DFT results

At the r2SCAN meta-GGA level, ThIrSb (space group P-62m, hexagonal) shows a net spin moment of 0.00 μB/atom.
At the r2SCAN+rVV10 level, RbAu2P (space group P-3m1, trigonal) shows a net spin moment of 0.00 μB/atom.
According to r2SCAN+rVV10, Ba2TlN (space group Cmcm, orthorhombic) has a net spin moment of 0.00 μB/atom.
At the r2SCAN meta-GGA level, LaPdPt2Au2 (space group Cmmm, orthorhombic) shows a net spin moment of 0.00 μB/atom.